## rutile SnO2 (P42/mnm), Fe on Sn's site, net spin 4 μB at charge 0 and 5 μB at charge -1
r2SCAN results
remark: such barriers missed their lab check, and real ones can be far lower
classical barrier to electron trapping by the defect in charge state 0, from configuration-coordinate curves: 0.00 eV
electron capture barrier from Marcus theory (initial charge state 0): 0.01 eV
classical hole-capture energy barrier from the crossing of the configuration-coordinate curves, initial charge -1: 0.00 eV
Marcus barrier for valence-band hole capture by the -1 charge state: 0.00 eV

## zinc-blende GaAs (F-43m), vacancy of As next to interstitial H, net spin 1 μB at charge +1 and 0 μB at charge 0
HSE06 results
remark: one charge is never the lowest (negative U); one vibration describes it poorly; such barriers missed their lab check, and real ones can be far lower
classical barrier to electron trapping by the defect in charge state +1, from configuration-coordinate curves: 0.17 eV

## monoclinic ZrO2 (P21/c), N on O's site, on the O site with 3 Zr neighbours at a mean 2.09 Å, net spin 0 μB at charge +3 and 1 μB at charge +2, in a metastable form at charge +2
HISS results
remark: one charge is never the lowest (negative U); the spin is unsure; a lower electronic state was found; the carrier changes its orbital on the way; one vibration describes it poorly; from an extrapolated curve; such barriers missed their lab check, and real ones can be far lower
classical barrier to electron trapping by the defect in charge state +3, from configuration-coordinate curves: 0.06 eV

## 4H-SiC (P6_3mc), Al(Si)-V(Si) associate, Si_h–Si_k site pair, M(q = -2) = 3 μ_B, M(q = -3) = 2 μ_B
HISS results
remark: the spin is unsure; the pair isn't bound at some charges; from an extrapolated curve; such barriers missed their lab check, and real ones can be far lower
classical barrier to electron trapping by the defect in charge state -2, from configuration-coordinate curves: 0.02 eV